Simulation summary

a-In–Ga–Zn–O with cation ratio In:Ga:Zn = 3:1:1, Ga atom (bonded to 4 O; 3.97 Å from the defect) at an O vacancy (charge +2; the missing O was bonded to 2 In, 1 Ga and 1 Zn; nearest metals Zn at 2.1 Å, In at 2.5 Å, In at 2.5 Å, Ga at 2.7 Å and In at 3.5 Å) by HSE06 on r2SCAN geometries (remark: such values missed their lab check; a learned potential made the glass; includes a lasting rearrangement of the glass; the sign means little, as η is near 1) -> quadrupole coupling C_Q of ⁷¹Ga 19.6 MHz
reduced-density amorphous InGaZnO4 (ρ = 4.75 g cm⁻³), Ga atom (bonded to 4 O at 1.83 to 1.90 Å), pristine, quenched model 4 by LAK on r2SCAN geometries (remark: such values missed their lab check; a learned potential made the glass) -> quadrupole coupling C_Q of ⁷¹Ga 19.2 MHz
non-crystalline Ga2O3, Ga atom (with a share of the trapped electrons; neighbours O at 1.93, 1.96 and 2.09 Å; nearest metal Ga at 2.57 Å; 3.83 Å from the defect) at an O vacancy holding one H (charge -1; as H on metal; the missing O was bonded to 3 Ga; nearest metals Ga at 1.8 Å, Ga at 1.9 Å, Ga at 2.4 Å, Ga at 3.3 Å and Ga at 3.6 Å) by HSE06 on r2SCAN geometries (remark: such values missed their lab check; a learned potential made the glass; metals trap two of the electrons, and in HSE06 such forms are almost never as stable as charge +1) -> quadrupole coupling C_Q of ⁷¹Ga -31.4 MHz, field-gradient asymmetry η 0.55
amorphous In-Ga-Zn oxide (In:Ga:Zn = 2:1:1), Ga atom (bonded to 4 O at 1.80 to 1.89 Å), defect-free, quenched sample 5 by HSE06 on r2SCAN geometries (remark: such values missed their lab check; a learned potential made the glass) -> quadrupole coupling C_Q of ⁷¹Ga -11.5 MHz
amorphous In-Ga-Zn oxide (In:Ga:Zn = 2:1:2), Ga atom (bonded to 5 O; 3.55 Å from the defect) at an O vacancy holding one H (charge +1; as H on metal; the missing O was bonded to 1 In, 1 Ga and 1 Zn; nearest metals Ga at 1.8 Å, Zn at 1.9 Å, In at 2.2 Å, In at 3.5 Å and Ga at 3.5 Å) by LAK on r2SCAN geometries (remark: such values missed their lab check; a learned potential made the glass) -> quadrupole coupling C_Q of ⁷¹Ga 16.1 MHz
a-In–Ga–Zn–O with cation ratio In:Ga:Zn = 1:4:1, Ga atom (bonded to 6 O; to 5 O without the defect; 3.97 Å from the defect) at an O vacancy (charge +2; the missing O was bonded to 1 In and 2 Ga; nearest metals Ga at 2.4 Å, In at 2.5 Å, Ga at 2.9 Å, Ga at 2.9 Å and Ga at 3.3 Å) by LAK on r2SCAN geometries (remark: such values missed their lab check; a learned potential made the glass; the sign means little, as η is near 1) -> quadrupole coupling C_Q of ⁷¹Ga 11.3 MHz
amorphous In-Ga-Zn oxide (In:Ga:Zn = 1:3:6), Ga atom (bonded to 5 O; to 4 O without the defect; 2.42 Å from the defect) at interstitial H (charge -1; as a hydroxyl; nearest metals Zn at 2.4 Å, Ga at 2.4 Å, Zn at 2.6 Å, Ga at 2.9 Å and Zn at 3.2 Å) by r²SCAN (remark: such values missed their lab check; a learned potential made the glass; it may ionize in a larger cell; metals trap two of the electrons, and in HSE06 such forms are almost never as stable as charge +1) -> quadrupole coupling C_Q of ⁷¹Ga 19.7 MHz, field-gradient asymmetry η 0.53
amorphous In-Ga-Zn oxide (In:Ga:Zn = 1:2:1), Ga atom (bonded to 4 O; 3.78 Å from the defect) at interstitial H (charge +1; as a hydroxyl; nearest metals Ga at 2.3 Å, Zn at 2.4 Å, Ga at 2.5 Å, Zn at 2.7 Å and Ga at 2.9 Å) by LAK on r2SCAN geometries (remark: such values missed their lab check; a learned potential made the glass) -> quadrupole coupling C_Q of ⁷¹Ga 17.8 MHz
a-In-Ga-O (cation ratio In:Ga = 1:1), Ga atom (bonded to 4 O; 3.79 Å from the defect) at an O vacancy holding one H (charge +1; as H on metal; the missing O was bonded to 3 In and 1 Ga; nearest metals Ga at 1.8 Å, In at 2.3 Å, In at 2.4 Å, Ga at 3.2 Å and In at 3.3 Å) by HSE06 on r2SCAN geometries (remark: such values missed their lab check; a learned potential made the glass) -> quadrupole coupling C_Q of ⁷¹Ga 30.5 MHz
a-In–Ga–Zn–O with cation ratio In:Ga:Zn = 1:3:2, Ga atom (bonded to 5 O; 3.98 Å from the defect) at interstitial H (charge -1; as H on metal; nearest metals Zn at 1.8 Å, In at 1.8 Å, Ga at 2.6 Å, Zn at 2.9 Å and Zn at 3.0 Å) by r²SCAN (remark: such values missed their lab check; a learned potential made the glass; usually not the lowest form at this charge) -> quadrupole coupling C_Q of ⁷¹Ga -14.7 MHz, field-gradient asymmetry η 0.11